First-principles data

Compound	Space group	observed	Theory	Remark	Result
Sr2La2Cr3MoO12	C2/m, #12	-	DFT-r2SCAN	the magnetic order is undecided	largest atomic magnetic moment 2.30 μB; μ_0M_s 0.10 T; energy by which FM order is favored over the best competing order -70 meV per magnetic atom
LaCuO3	Pm-3m, #221	-	r2SCAN+U	-	largest atomic magnetic moment 0.77 μB; μ_0M_s 0.00 T; energy by which FM order is favored over the best competing order -137 meV per magnetic atom
CrO2	Pnma	CrO2 (P42/mnm): saturation magnetisation = 0.647 T (298 K)	DFT-r2SCAN	-	largest atomic magnetic moment 1.80 μB; μ_0M_s 0.75 T; energy by which FM order is favored over the best competing order 54 meV per magnetic atom
Nb2Mn3Ni	P6_3/mmc, #194	-	DFT-r2SCAN	-	largest atomic magnetic moment 2.99 μB; μ_0M_s 0.00 T; Fermi-level spin polarization magnitude 0.00 %; energy by which FM order is favored over the best competing order -49 meV per magnetic atom
GdV2O4	Pnma	-	DFT-r2SCAN	-	largest atomic magnetic moment 6.83 μB; μ_0M_s 0.00 T; energy by which FM order is favored over the best competing order -55 meV per magnetic atom
RbMn2S4	P2/m	-	DFT-r2SCAN	-	largest atomic magnetic moment 3.35 μB; μ_0M_s 0.02 T; Fermi-level spin polarization magnitude 3 %; energy by which FM order is favored over the best competing order -32 meV per magnetic atom
ScTi2O5	Cmcm	-	DFT-r2SCAN	-	largest atomic magnetic moment 0.31 μB; μ_0M_s 0.00 T; energy by which FM order is favored over the best competing order -4 meV per magnetic atom
Li5MoO5	C2/m, #12	-	DFT-r2SCAN	-	largest atomic magnetic moment 0.52 μB; μ_0M_s 0.00 T; Fermi-level spin polarization magnitude 0.00 %; energy by which FM order is favored over the best competing order -7 meV per magnetic atom
Cr4SiSe8	F-43m, #216	-	DFT-r2SCAN	-	largest atomic magnetic moment 2.90 μB; μ_0M_s 0.00 T; energy by which FM order is favored over the best competing order -7 meV per magnetic atom
Cu3Zn(P2O7)2	P1, #1	-	r2SCAN+U	the magnetic order is undecided	largest atomic magnetic moment 0.76 μB; μ_0M_s 0.05 T; energy by which FM order is favored over the best competing order -8 meV per magnetic atom
AgZrF6	P-1, #2	-	DFT-r2SCAN	-	largest atomic magnetic moment 0.63 μB; μ_0M_s 0.00 T; energy by which FM order is favored over the best competing order -4 meV per magnetic atom
FeAs2O6	P-31m	-	DFT-r2SCAN	-	largest atomic magnetic moment 3.51 μB; μ_0M_s 0.00 T; energy by which FM order is favored over the best competing order -3 meV per magnetic atom
MnCo5Ga4	R-3m, #166	-	DFT-r2SCAN	the magnetic order is undecided	largest atomic magnetic moment 3.28 μB; μ_0M_s 0.00 T; Fermi-level spin polarization magnitude 0.00 %; energy by which FM order is favored over the best competing order -1 meV per magnetic atom
Zr2CoSi2	C2/m, #12	-	DFT-r2SCAN	-	largest atomic magnetic moment 0.92 μB; μ_0M_s 0.00 T; Fermi-level spin polarization magnitude 0.00 %; energy by which FM order is favored over the best competing order -11 meV per magnetic atom
Tc2Fe3Ga3	Immm, #71	-	DFT-r2SCAN	-	largest atomic magnetic moment 2.67 μB; μ_0M_s 0.00 T; Fermi-level spin polarization magnitude 0.00 %; energy by which FM order is favored over the best competing order -24 meV per magnetic atom
BaMn6O12	C2/m, #12	-	r2SCAN+U	-	largest atomic magnetic moment 3.28 μB; μ_0M_s 0.00 T; energy by which FM order is favored over the best competing order -7 meV per magnetic atom
Ca3Fe3SbSi2O14	P321, #150	-	r2SCAN+U+rVV10	the magnetic order is undecided	largest atomic magnetic moment 3.84 μB; μ_0M_s 0.20 T; energy by which FM order is favored over the best competing order -18 meV per magnetic atom
Sc3S2	R-3m, #166	-	DFT-r2SCAN	-	largest atomic magnetic moment 0.24 μB; μ_0M_s 0.10 T; Fermi-level spin polarization magnitude 37 %; energy by which FM order is favored over the best competing order 6 meV per magnetic atom
BiMoO4	Pna2_1, #33	-	DFT-r2SCAN	the magnetic order is undecided	largest atomic magnetic moment 0.48 μB; μ_0M_s 0.13 T; energy by which FM order is favored over the best competing order 2 meV per magnetic atom
Bi5CoFe4O15	P1	-	r2SCAN+U	-	largest atomic magnetic moment 3.76 μB; μ_0M_s 0.00 T; energy by which FM order is favored over the best competing order -149 meV per magnetic atom
Cu6Fe2SnS8	P-4m2, #115	-	DFT-r2SCAN	-	largest atomic magnetic moment 3.14 μB; μ_0M_s 0.00 T; energy by which FM order is favored over the best competing order -215 meV per magnetic atom
SrFeTeO6	C2, #5	-	r2SCAN+U	the magnetic order is undecided	largest atomic magnetic moment 3.40 μB; μ_0M_s 0.38 T; energy by which FM order is favored over the best competing order 0.0 meV per magnetic atom
CuMoO4-III	P-1	-	DFT-r2SCAN	-	largest atomic magnetic moment 0.65 μB; μ_0M_s 0.00 T; energy by which FM order is favored over the best competing order -22 meV per magnetic atom
SrFe(PO4)F2	P2_1/c, #14	-	r2SCAN+U	-	largest atomic magnetic moment 4.06 μB; μ_0M_s 0.00 T; energy by which FM order is favored over the best competing order -28 meV per magnetic atom